Simulation summary

We ran r2SCAN+SOC on tetragonal YTaAl in P4/nmm and found that its DOS within ~0.2 eV of EF is 0.634 states/eV per atom.

When the orthorhombic GaAl₂PAs₂ (001) surface in Immm (11.3-Å-thick slab) is calculated with DFT-HSE06, the DOS within ~0.2 eV of EF is 0.145 states/eV per atom.